Simulation summary

SevenNet-0 (machine-learned potential) run on cubic Mo6CoRh [Pm-3, cubic] finished: shear sound speed (polycrystalline) = 2.584 km s⁻¹, Debye temperature ΘD from the average sound velocity = 350.8 K
GGA-PBEsol run on tetragonal BaPdCuSb2 [P4/nmm, tetragonal], neutral copper antisite on the antimony site (Cu_Sb) (5-fold site), cell size N_atoms = 30 finished: average DOS within approximately ±0.4 eV of the Fermi level = 0.419 states/eV per atom
r2SCAN+SOC run on tetragonal Mg5La2Y(110) surface [I4/mmm, tetragonal], t_film = 12.9 Å (remark: doubtful: it includes the strain energy of another functional's geometry) finished: surface energy = 0.88 J/m2
GGA-PBEsol run on orthorhombic Zr2MoGe6(001) surface [C222, orthorhombic], t_film = 6.9 Å finished: work function φ = 3.67 eV
LDA run on tetragonal CuBS2 [I-42d, tetragonal], oxygen dopant on a sulfur site (O_S), substituted fraction x = 1/16 (remark: doubtful: it includes the strain energy of another functional's geometry) finished: substitution energy E_sub = -1.51 eV
GGA-PBEsol run on rhombohedral ordered Sn0.25Ge0.75(10-10) surface [R-3, rhombohedral], t_film = 9.0 Å finished: computed bandgap energy = 0.00 eV
LDA run on orthorhombic CaMg2S3(010) surface [Immm, orthorhombic], t_film = 5.4 Å (remark: doubtful: it includes the strain energy of another functional's geometry) finished: surface energy = 0.51 J/m2
LDA run on triclinic TaW3S3Se5 [P1, triclinic], bismuth dopant on a tungsten site (Bi_W) (next to 1 S and 5 Se), substituted fraction x = 1/6 (remark: doubtful: it includes the strain energy of another functional's geometry) finished: substitution energy E_sub = 4.99 eV
SCAN+rVV10 run on NaLiO2 [Cmmm] finished: computed bandgap energy = 2.90 eV
r²SCAN run on trigonal Zr3NbGa2C2 [P3m1, trigonal], neutral missing gallium atom (v_Ga) (next to 6 Ga, 3 Nb and 3 Zr), cell size N_atoms = 32 finished: average outward displacement of the defect's nearest neighbors = -0.013 Å, maximum change in position of a host atom = 0.082 Å
SevenNet-0 (machine-learned potential) run on Bi2Te3-type In2Te3 [R-3m], P substituting for In, 1 in 14 (remark: doubtful: it includes the strain energy of another functional's geometry) finished: substitution energy E_sub = 0.68 eV
r2SCAN+rVV10 run on hexagonal TiFe6Sn6 [P6/mmm, hexagonal], indium dopant on a tin site (In_Sn) (site 1 of 3), substituted fraction x = 1/18 (remark: not the ground state; doubtful: it includes the strain energy of another functional's geometry) finished: substitution energy E_sub = 0.09 eV
HSE run on tetragonal Cs2VOF5 [I4mm, tetragonal] finished: computed bandgap energy = 4.92 eV
SCAN run on cubic Li3BiO4 [I-43m, cubic] (remark: doubtful) finished: hole eff. mass (directional harmonic avg.) = 2.389 m₀
GGA-PBEsol run on orthorhombic AgMnTiS4 [Imma, orthorhombic], neutral native manganese interstitial (Mn_i), 28-atom cell, chemical potentials of the pure elements finished: E_f = 0.75 eV
r²SCAN run on tetragonal SrCu2SiS4 [I-42m, tetragonal], antimony dopant on a silicon site (Sb_Si), substituted fraction x = 1/4 finished: a = 6.220 Å, c-axis length = 8.504 Å, ⟨d⟩ from the doped site to its 4 NNs = 2.481 Å, per-atom volume change ΔV/V0 = 4.196 %
rVV10 run on rhombohedral Nb3VTe8 [R-3m, rhombohedral], sheet, 2 monolayers (remark: not the ground state) finished: net spin moment = 0.21 μ_B/atom
r²SCAN run on tetragonal Hf2PdAu3 [P4mm, tetragonal] finished: a = 3.516 Å, c-axis length = 8.662 Å, ρ = 16.35 g cm⁻³, nearest-neighbor distance averaged over all atoms = 2.843 Å, average distance d_avg from Au to the 10 nearest atoms = 2.886 Å
LDA run on Ti2CSi [P63/mmc] finished: average DOS within approximately ±0.4 eV of the Fermi level = 0.362 states/eV per atom
PBEsol+DMFT run on orthorhombic Ba2CuO3 [Immm, orthorhombic] finished: maximum dynamically screened moment of a d shell in the paramagnetic state = 0.054 μB, highest instantaneous on-site magnetic moment of the d electrons = 0.689 μB
vdW-DF3-opt1 run on orthorhombic ordered Hg0.875Zn0.125Te [Amm2, orthorhombic], neutral native tellurium interstitial (Te_i), 32-atom cell, chemical potentials of the pure elements (remark: doubtful: it includes the strain energy of another functional's geometry) finished: E_f = 1.06 eV
r²SCAN run on TiGaAl [I41/amd], Mn substituting for Ti, 1 in 8 finished: substitution energy E_sub = 1.04 eV
GGA-PBEsol run on ilmenite-type ZnGeO3 [R-3], Cu substituting for Ge, 1 in 8 finished: total spin magnetic moment of the cell = 1 μB, largest on-site spin moment = 0.453 μB
HISS run on monoclinic ordered Cd0.8Hg0.2S0.8Te0.2(010) surface [Cm, monoclinic], t_film = 4.2 Å finished: computed bandgap energy = 3.15 eV
GGA-PBEsol run on tetragonal Fe4Pt [I4/m, tetragonal] finished: net spin moment = 2.20 μ_B/atom
HISS run on tetragonal Y4AgZn [P4/mmm, tetragonal] finished: average DOS within approximately ±0.2 eV of the Fermi level = 0.698 states/eV per atom
r²SCAN run on orthorhombic CsLiFeS2 [Cmme, orthorhombic], arsenic dopant on a sulfur site (As_S), substituted fraction x = 1/12 finished: substitution energy E_sub = 2.39 eV
r²SCAN run on NaBaScSi2O7 [P21/m], N substituting for O (site 1 of 5), 1 in 14 finished: total spin magnetic moment of the cell = 1 μB, largest on-site spin moment = 0.588 μB
TASK run on CsH2N [P21/m], (110) surface, 9.6 Å film finished: IP = 2.71 eV
vdW-DF2 run on CuIrS2 [P21/m], (110) surface, 12.2 Å film finished: IP = 5.59 eV
HSE run on monoclinic BaZrGeO5 [C2/c, monoclinic], neutral missing barium atom (v_Ba), cell size N_atoms = 32 finished: computed max. energy gap near EF = 3.296 eV, computed E_gap (HOMO-LUMO) = 2.146 eV, total spin magnetic moment of the cell = 2 μB, largest on-site spin moment = 0.490 μB
LDA run on monoclinic Cd2Sn3ZnO6 [Cm, monoclinic], neutral missing cadmium atom (v_Cd) (4-fold site), 24-atom cell, chemical potentials of the pure elements finished: E_f = 2.38 eV